Simulation summary

PET-OMat-S (machine-learned potential) predicts that RhPt in R-3m has a lowest optical phonon at the zone centre (negative if imaginary) of 57.11 cm⁻¹.
r2SCAN gives AuCuLu10 in I4/mmm (+2.4% uniaxial strain along [001], other dimensions held) a lowest optical phonon at the zone centre (negative if imaginary) of 36.22 cm⁻¹.